* O-doped GaP (F-43m, 6.25% of P sites substituted, 1.5×10²¹ cm⁻³), without spin-orbit coupling, periodic arrangement of neutral dopant atoms, undoped bulk r2SCAN cell dimensions: TASK on r2SCAN geometries (remark: not checked against measurements) proportion of the CBM wavefunction residing on O 0.4 %, conduction-band-edge spin splitting ΔE_c (minority − majority) 0.082 eV